An H atom (of a hydroxyl; nearest O at 0.991 and 1.71 Å; its O has Zn at 1.94 Å (which has 4 O), Ga at 2.13 Å (5 O), In at 2.39 Å (6 O)) at interstitial H (charge -1; as a hydroxyl; nearest metals Zn at 2.1 Å, Ga at 2.3 Å, Ga at 2.5 Å, In at 2.9 Å and In at 3.2 Å) in amorphous InGaZnO4 (cooled at 270 K/ps) was studied in LAK on r2SCAN geometries (remark: such values missed their lab check, which had only other elements; a learned potential made the glass; metals trap two of the electrons, and in HSE06 such forms are almost never as stable as charge +1; includes a lasting rearrangement of the glass), where its ²H quadrupole coupling constant C_Q equals 0.210 MHz and its quadrupole asymmetry parameter η equals 0.12.